{"formula": "tetragonal MoPt4", "sg": "I4/mmm", "xc": "LDA (VWN)", "density of states within about 0.2 eV of the Fermi level [states/eV per atom]": 1.028}
{"formula": "orthorhombic MgRh3In2", "sg": "Cmmm", "case": "(010) surface plane, 13.4 Å thick", "xc": "DFT (PBEsol)", "density of states within about 0.2 eV of the Fermi level [states/eV per atom]": 0.456}
{"formula": "tetragonal MgLa2N2", "sg": "I4/mmm", "xc": "DFT (PBEsol)", "density of states within about 0.2 eV of the Fermi level [states/eV per atom]": 0.383, "shear modulus (Hill average) [GPa]": 56.79, "Young's modulus (Hill average) [GPa]": 141.5, "elastic constant C11 [GPa]": 167.1, "elastic constant C12 [GPa]": 72.87, "elastic constant C13 [GPa]": 57.33}
{"formula": "U3Si", "sg": "I4/mcm", "xc": "DFT (PBEsol)", "density of states within about 0.2 eV of the Fermi level [states/eV per atom]": 2.097}
{"formula": "tetragonal W2IrPt", "sg": "P4/mmm", "case": "(110) surface plane, 7.7 Å thick", "xc": "HSE06 hybrid DFT", "density of states within about 0.2 eV of the Fermi level [states/eV per atom]": 0.467}
{"formula": "Mg3RhCu2In3", "case": "(10-10)-oriented film, thickness: approx. 13 Å, indexing: ordered cell, substitution: Hg for outermost In", "xc": "AM05", "density of states within about 0.2 eV of the Fermi level [states/eV per atom]": 0.418}
{"formula": "trigonal Ru2Co", "sg": "P-3m1", "case": "(0001) surface plane, 12.6 Å thick", "xc": "DFT-LDA", "density of states within about 0.2 eV of the Fermi level [states/eV per atom]": 1.477, "spin polarisation near the Fermi level [%]": -5.28, "largest spin moment on one atom [μB]": 0.571}
{"formula": "La3GaO", "sg": "P4/mmm", "xc": "HSE06 hybrid DFT", "density of states within about 0.2 eV of the Fermi level [states/eV per atom]": 0.753}
{"formula": "tetragonal TiNb", "sg": "P4/nmm", "xc": "DFT-LDA", "density of states within about 0.2 eV of the Fermi level [states/eV per atom]": 1.755, "mean Fermi velocity [10⁵ m/s]": 3.174}
{"formula": "tetragonal Sc5Ru4In", "sg": "P4/mmm", "case": "(110) surface plane, 6.8 Å thick", "xc": "DFT-LDA", "density of states within about 0.2 eV of the Fermi level [states/eV per atom]": 1.030}
{"formula": "rhombohedral TaNiSi", "sg": "R-3m", "case": "(11-20) surface plane, 5.8 Å thick", "xc": "r2SCAN+rVV10", "density of states within about 0.2 eV of the Fermi level [states/eV per atom]": 0.686}
{"formula": "BaRh2In", "case": "(10-10) film, about 12 Å thick (on the ordered crystal's own axes), with Ir for the outermost Rh", "xc": "HSE12", "density of states within about 0.2 eV of the Fermi level [states/eV per atom]": 0.156}
{"formula": "tetragonal TbRh2B2C", "sg": "I4/mmm", "xc": "DFT (PBEsol)", "density of states within about 0.2 eV of the Fermi level [states/eV per atom]": 1.248, "spin polarisation near the Fermi level [%]": -74.99, "largest spin moment on one atom [μB]": 5.891}
{"formula": "tetragonal Hf4C3N", "sg": "P4/mmm", "xc": "r2SCAN meta-GGA", "density of states within about 0.2 eV of the Fermi level [states/eV per atom]": 0.165}
{"formula": "Au2SnBi", "sg": "P-6m2", "case": "(11-20) surface, 4.5 Å film", "xc": "r2SCAN meta-GGA", "density of states within about 0.2 eV of the Fermi level [states/eV per atom]": 0.409}
{"formula": "Hf5TaC6", "case": "(010) film, about 15 Å thick ({110} on the underlying cubic axes), with Si for the outermost C", "xc": "HSE06 hybrid DFT", "density of states within about 0.2 eV of the Fermi level [states/eV per atom]": 0.258}